First-principles data

Compound & Symmetry & System & Theory & Remark & Result \\
\hline
(1 3 0)-oriented BiCd2O6As surface & Cmc2_1, No. 36 & outermost layer CdO, subsurface O, from the bulk band edges & r²SCAN & - & ionization potential 6.30 eV \\
AgPSe & Pnma & (100) surface, ending in Se over Ag & r²SCAN & - & outer atoms move out from slab middle (Se) 0.07 Å \\
(1 1 1)-oriented Zn3Ni2Ge surface & Fd-3m, No. 227 & outermost layer half a layer of Ge, subsurface 3 Zn & r²SCAN & - & work function 4.15 eV \\
In0.633Ru0.367Sb & F-43m, No. 216 & random solid solution & r2SCAN+rVV10 & The cell didn't keep the structure that is given, since its atoms moved up to 1.9 Å from their sites and it was strained by 8%, so its values are those of a distorted form & mixing energy -28.1 meV/atom; interaction parameter -0.242 eV per shared site; density 7.12 g/cm³; volume above Vegard's law -11.3 % \\